First-principles data

reaction Cu(dmap)2* → Cu(CH3N(CH3)CH2CH(CH2)O)(dmap)* + H* on Al-terminated θ-CuAl2(001) precovered with 16.4 H per nm², 1.83 nm² cell, dmap: 1-dimethylamino-2-propoxide by harmonic transition-state theory on optB88-vdW//rev-vdW-DF2 (remark: the same calculation in rev-vdW-DF2 missed its lab check on clean surfaces' barriers; the barrier may be far too high, as the path may not begin at the reactant's lowest pose; the surface itself rearranges; the layer rearranges into a higher form than its reference, and a lower one may exist; may include a further rebuilding of the surface; may be too fast, as any rise to the separated fragments isn't counted) => common logarithm of the reaction probability per surface collision from the gas phase at 300 °C, layer blocking not included -4.3
a-InGaO (In:Ga = 1:1), In atom (bonded to 6 O at 2.05 to 2.57 Å), sample 8, generated by quenching, no defect introduced by r²SCAN with semicore states (remark: such values missed their lab check, which had only other elements; a learned potential made the glass) => quadrupole coupling constant C_Q of ¹¹⁵In 303 MHz
chlorinated α-Al2O3(0001), with 5.1 terminal Cl and 5.1 bridging OH per nm², reaction O-H* + AlMe2(OiPr) → O-AlMe(OiPr)* + CH4 (first ligand exchange), 1.37 nm² cell by HSE06-D3(BJ)//r²SCAN+rVV10 (remark: r2SCAN+rVV10 missed its lab check on barriers) => E_a from the adsorbed state 1.20 eV, ΔE_TS with reactants at infinite separation as reference -0.23 eV, reverse reaction barrier relative to the adsorbed product state 2.29 eV, overall energy barrier including desorption (largest rise from any state to a later one) 1.20 eV
initially bare ZrN(100), after adsorbing 9.5 O per nm², reaction 1/2 O2(g) → O(surface), 0.84 nm² cell by RPBE//r²SCAN+rVV10 (remark: not checked against measurements; a rebuilt layer, which a real surface needn't reach; the slab may be too thin) => mean ΔE_rxn from zero up to this coverage -3.59 eV, avg. reaction energy, initial coverage 7.2 nm⁻², final coverage as stated -3.20 eV
pristine rutile TiO₂(110), etch step SF6(g) → F (on 1 Ti) + SF5 (on 1 O) (SF6 breaking its S-F bond), 1.15 nm² surface cell by RPBE//r²SCAN+rVV10 (remark: not checked against measurements; its electronic state is in doubt; sensitive to the slab's thickness; the saddle may be that of another motion) => E_a from the adsorbed state 1.20 eV, saddle-point energy relative to the separated reactants 1.55 eV, reverse reaction barrier 1.99 eV, max_(i<j) (E_j − E_i) along the reaction path 1.55 eV
monoclinic hafnium oxide (space group P2₁/c, monoclinic), osmium substituting for hafnium, charge +1, spin 3/2, about C1 symmetry, nucleus: O with 3 Hf at 2.06 to 2.13 Å, 2.77 Å from the atom with the most spin by PBEsol on HSE06 geometries => isotropic ¹⁷O hyperfine constant A_iso -4.13 MHz, ¹⁷O anisotropic hfi parameter (A∥ − a)/2 -2.17 MHz, nuclear quadrupole coupling constant of ¹⁷O 1.44 MHz, integrated spin magnetization in the atom's Voronoi volume 0.043 electrons
β-Si3N4(0001) with 6.0 NH2 and 6.0 NH per nm², reaction N-AlMe(NH2)* + NH3 → N-Al(NH2)2* + CH4 (co-reactant's ligand exchange; following N-H* + AlMe3 → N-AlMe2* + CH4 and then N-AlMe2* + NH3 → N-AlMe(NH2)* + CH4; the grafted Al is bonded to one N and two NH2 of the surface), 1.50 nm² cell by transition-state theory on HSE06-D3(BJ)//r²SCAN+rVV10 (remark: r2SCAN+rVV10 missed its lab check on barriers) => log10 of the gas-surface reaction rate per available site (s⁻¹) at a reactant partial pressure of 1 Torr and 100 °C -13.3, log10 of the gas-surface reaction rate per available site (s⁻¹) at a reactant partial pressure of 1 Torr and 200 °C -9.9, log10 of the gas-surface reaction rate per available site (s⁻¹) at a reactant partial pressure of 1 Torr and 300 °C -7.7, log10 of the gas-surface reaction rate per available site (s⁻¹) at a reactant partial pressure of 1 Torr and 400 °C -6.1, log10(k/s⁻¹) from the adsorbed state at 100 °C -9.1, log10(k/s⁻¹) from the adsorbed state at 200 °C -4.7
an adlayer of atomic Ni on Ni/Si-terminated NiSi(010) (axes b < a < c), 1.16 nm² cell by RPBE//rev-vdW-DF2 (remark: not checked against measurements; the surface itself rearranges; lies above a mixture of thinner and denser layers in rev-vdW-DF2; may be far too high, as forms that rebuild the surface were set aside) => E_f per adsorbate at 13.9 nm⁻² (average, referenced to bulk Ni) -0.12 eV
the aqueous cleavage of the Si-Si bond of Si(OH)F-Si on an edge of a ten-atom cage cut from silicon and capped with H, as on a (100) face (a cluster model of silicon) by water (helped by H3PO4), 3 further explicit waters, etchant at 1 mol/L, associative path by r²SCAN-D4/SMD//B3LYP-D4 (remark: this method missed its lab check; the change with temperature is unreliable) => log10 of the reaction rate per bond in 1/s from the Eyring equation at 80 °C with 1 M etchant -0.7, log10 of the reaction rate per bond in 1/s from the Eyring equation at 160 °C with 1 M etchant -0.2
reaction Zr(CH3CH(CH2)CH3)Cp2Cl* → Zr(CH3C(CH2)CH3)Cp2Cl* + H* on Al-terminated D023-ZrAl3(110) by optB88-vdW//rev-vdW-DF2 (remark: the same calculation in rev-vdW-DF2 missed its lab check) => forward activation barrier from the adsorbed reactant 1.10 eV
Se-substitutional As in freestanding ML 1T-HfSe₂ by HSE06 hybrid DFT (remark: depends on the cell's size; not checked against measurements) => formation energy of the neutral defect relative to solid As and solid Se 2.62 eV
rock salt GaN with Sr on 4.17% of the cation sites and Ti on 4.17% of the cation sites, stress-free, one quasi-random Ga44Sr2Ti2N48 cell by GGA-PBEsol (remark: the same calculation in HSE06 missed its lab check) => calculated E_gap (counting any defect levels) 0.5 eV
IGZO (space group P2/m, monoclinic), vacancy on the gallium sublattice adjacent to tungsten substituting for indium, ordered rows of Ga and Zn, -1 charge state, total spin 1/2, at the In site 6-fold coordinated by O (average 2.19 Å), near-C1 symmetry by DD-PBE0 on HSE06 geometries (remark: sensitive to the k-mesh) => total gallium spin population 0.01 electrons, total indium spin population 0.03 electrons, total oxygen spin population 0.19 electrons, total tungsten spin population 0.77 electrons, total zinc spin population 0.01 electrons
zinc-blende ZnSe (space group F4̄3m, cubic), germanium substituting for zinc, q = +2, n_def = 1 × 10²⁰ cm⁻³, no scattering by free carriers by r²SCAN + T-matrix and Boltzmann transport (remark: this method missed its lab check on dopants that give free carriers; the defect's scattering is probably a little low; the change in the bonds probably reaches beyond the atoms calculated) => reduction in lattice thermal conductivity at 300 K 20 %, Δ(1/κ) at 300 K 13 m K/kW
a-InZnO (In:Zn = 1:2), Zn atom (bonded to 4 O; 2.84 Å from the defect) at an O vacancy holding two H (charge +2; as one H on metal and a hydroxyl; the missing O was bonded to 2 In and 2 Zn; nearest metals Zn at 1.9 Å, In at 2.4 Å, Zn at 2.7 Å, In at 2.7 Å and Zn at 3.1 Å) by r2SCAN meta-GGA (remark: such values missed their lab check; a learned potential made the glass) => zinc-67 quadrupolar coupling C_Q 19.4 MHz, asymmetry parameter of the nuclear quadrupole interaction 0.40
cubic aluminum arsenide, tellurium substituting for arsenic adjacent to silicon substituting for aluminum, minimum-energy configuration at every charge state by DD-r²SCAN (remark: the pair may not be bound; not checked against measurements) => lowest principal value of the elastic dipole tensor for q = +2, E_F = E_VBM (positive = expansive) 3.8 eV, intermediate principal value of the elastic dipole tensor (positive = expansive) for charge state +2, Fermi level at the VBM 3.8 eV, maximum principal elastic dipole, charge +2, E_F − E_VBM = 0 (positive for expansion) 4.7 eV
(0001)-cut slab of B4 (wurtzite, P63mc) GaN with 6 cationic layers and vacuum on both sides, (2×2) cell, Cl⁻(ads) on the + face, H⁺(ads) on the − face, 2 of each per 35 Å² by r²SCAN+rVV10 (remark: not checked against measurements; includes the effect of the field from its faces' net charge) => half the slab's total excess 2D stress along the 6.37 Å lattice vector (tensile positive) -2.26 N/m, surface excess stress per side of the slab, at right angles to the 6.37 Å cell axis (negative if compressive) -2.21 N/m, magnitude of the excess stress σ_xy per face (x along the 6.37 Å cell edge) 0.00 N/m
Ba-doped polar orthorhombic Hf₀.₇₅Zr₀.₂₅O₂ (Pca2₁) with Ba on 6.25% of cation sites and charge-compensating vacancies on 3.12% of O sites, stress-free, one Hf₂₃Zr₇Ba₂O₆₂ SQS, homogeneous ferroelectric reversal, oxygen shifting across the cation planes via the Pbcm phase by r2SCAN meta-GGA (remark: not checked against measurements) => transition-state energy for polarization switching, relative to the initial polar state 138.9 meV per formula unit, ΔE between final and initial polarization states, E_final − E_initial, with dopants kept on their original sites -3.3 meV per formula unit, P_s = ΔP/2 along the c axis 62.2 μC/cm2
bare Si(100), with buckled dimers (p(2×2)), band of the Si-Cl stretch of Cl bonded to Si (one mode per cell) at the reacting site before the step HfCl3* → HfCl2* + Cl* (earlier: HfCl4 dissociates at its bond to Cl), 1.2 nm² cell by GGA-PBEsol => harmonic wavenumber 520 cm⁻¹
monoclinic ZrO2 (space group P21/c), Ga on Zr's site next to Hf on Zr's site, charge 0, spin 1/2, about C1 symmetry, nucleus: Ga with 6 O at 1.91 to 2.17 Å, part of the defect, 2.17 Å from the atom with the most spin by HSE06 hybrid DFT (remark: a lower, rearranged state exists; the isotropic part lacks core polarization) => gallium-69 hyperfine parameter along the principal axis of weakest coupling -39.0 MHz, intermediate-magnitude principal value of the ⁶⁹Ga hyperfine tensor -39.6 MHz, largest-magnitude principal value of the ⁶⁹Ga hyperfine tensor -41.4 MHz
F-43m 3C-SiC with Mn impurities filling 3.12% of the C sites (N_Mn = 1.5×10²¹ cm⁻³), neutral dopant superlattice, lattice fixed at the undoped r2SCAN value, C_s site, without SOC by TASK on r²SCAN geometries (remark: not checked against measurements; another form is close in energy, and other methods may prefer it) => calculated mean energy of the lowest minority-spin Mn d level in the gap (above the valence band edge) 0.56 eV, calculated bottom of the lowest minority-spin Mn d level in the gap (above the valence band edge) 0.36 eV, calculated top of the lowest minority-spin Mn d level in the gap (above the valence band edge) 0.720 eV, filling of the lowest minority-spin Mn d level in the gap 100 %, share on Mn of the lowest minority-spin Mn d level in the gap 50 %
amorphous mixed oxide of indium, gallium and zinc in the atomic proportions 1:2:1, O atom (bonded to 2 In, 1 Ga and 1 Zn; 3.54 Å from the defect) at interstitial H (charge -1; as H on metal; nearest metals Ga at 1.6 Å, Ga at 2.7 Å, Zn at 2.7 Å, Zn at 3.0 Å and Zn at 3.3 Å) by LAK on r²SCAN geometries (remark: such values missed their lab check; a learned potential made the glass; usually not the lowest form at this charge) => ¹⁷O C_Q 4.15 MHz
the reaction cyclo[C(CHCH2)CHCHCHCH]* → cyclo[C(CHCH)CHCHCHCH]* + H* on Al/Ru-terminated RuAl(110) by r²SCAN+rVV10//rev-vdW-DF2 (remark: not checked against measurements; the slab's lower magnetic state isn't used) => reaction energy relative to isolated adsorbed species, without coadsorbate interactions -0.25 eV
α-cristobalite SiO2(101) with 4.9 single silanols per nm², band of the bend of OH bonded to Si and Sn (one mode per cell) at the reacting site after the step Sn-O-H* + HfCl4 → Sn-O-HfCl3* + HCl (earlier: SnCl4 binds at O-H and loses Cl as HCl, then H2O replaces the grafted group's Cl with OH, releasing HCl (three times)), 1.6 nm² cell by GGA-PBEsol (remark: not checked against measurements; the product may have lower forms) => IR intensity per cell with the field normal to the surface 110 km/mol
In₂O₃ with an amorphous structure, O atom (bonded to 4 In at 2.10 to 2.49 Å) (the lower in coupling of 2 such), sample 6, generated by quenching, no defect introduced by r²SCAN with semicore states (remark: such values missed their lab check; a learned potential made the glass) => ¹⁷O C_Q 2.42 MHz
HI on F-precovered Ru(0001) (11.8 F/nm²), surface cell area 1.02 nm² by rev-vdW-DF2 => closest I(ads)–Ru(surf) contact 2.71 angstrom, d_I–H of the adsorbed species 1.65 angstrom
H at the coincidence interface of Cu(111) with two sheets of 2H-MoS2, solute coverage 1 atom per 1.04 nm², 19:12 coincidence cell, 6.6° rotation, MoS₂ strained -0.2% and -0.2% by rev-vdW-DF2 (remark: not checked against measurements; an idealized interface, with no sites tried inside the MoS2) => segregation energy from interstitial solution in bulk copper to the energetically most favourable site (negative if bound) -0.10 eV
amorphous In-Ga-Zn oxide (In:Ga:Zn = 1:1:4), In atom (bonded to 5 O at 2.10 to 2.24 Å), defect-free, quenched sample 6 by LAK on r²SCAN geometries (remark: such values missed their lab check, which had only other elements; a learned potential made the glass) => quadrupole coupling constant C_Q of ¹¹⁵In -99 MHz
Mo adatom on the Si-terminated (101) surface of C11b MoSi₂, bulk-truncated surface, most stable termination by PBEsol + transition-state theory with r²SCAN vibrations (remark: the same calculation in r2SCAN missed its lab check on pure metals' adatoms; this ideal face wouldn't be stable in equilibrium; may not be converged with the cell's size) => log10 surface mass diffusivity δD [cm³/s], stoichiometric crystal, [010] direction, 100 °C -49.5, log10 surface mass diffusivity δD [cm³/s], stoichiometric crystal, [010] direction, 300 °C -35.3, log10 surface mass diffusivity δD [cm³/s], stoichiometric crystal, [010] direction, 400 °C -31.4
the aqueous cleavage of the Ta-O bond of TaO(OH)2-OTaO(OH)2 (a cluster model of Ta2O5) by HF2⁻, 1 further explicit water, etchant at 1 mol/L, a path on which the metal first binds the new group by ωB97M-V/SMD//B3LYP-D4 (remark: this method missed its lab check; the metal has fewer neighbors than in many solids, so may react far more easily than its film; the metal may hold too few waters; with so few waters the barrier may be far off; ωB97M-V's barriers on metals are below measured ones; forms with a further bridge, which can be much lower, were left out) => free energy of activation ΔG_act (25 °C, max. rise from reactants or any prior minimum) 60.5 kJ/mol, log10 of the reaction rate per bond in 1/s from the Eyring equation at 25 °C with 1 M etchant 2.2
[Ce(C₂H₃O₂)₂(H₂O)₆]⁺(aq) + C₂H₃O₂⁻(aq) ⇌ [Ce(C₂H₃O₂)₃(H₂O)₄](aq) + 2 H₂O, ligand, in any protonation state: acetate by ωB97M-V/SMD//B3LYP-D4 with no outer waters (remark: this method missed its lab check; the method's mean absolute error on like measurements is 9.3 log units) => log₁₀ K_bind (25 °C) 5.1, ΔG°_rxn(25 °C) -28.8 kJ/mol
CCHN* dissociation to CHC* + N* on the CoSi₂(110) surface exposing both Co and Si by harmonic transition-state theory on rev-vdW-DF2 (remark: this method missed its lab check on barriers) => decadic logarithm of the forward rate coefficient in s⁻¹ at 200 °C 2.2, decadic logarithm of the forward rate coefficient in s⁻¹ at 300 °C 4.1, decadic logarithm of the forward rate coefficient in s⁻¹ at 400 °C 5.5, log₁₀(k_−1/s⁻¹), reverse step, per site with θ = 1 for each reacting adsorbate, T = 300 °C 8.8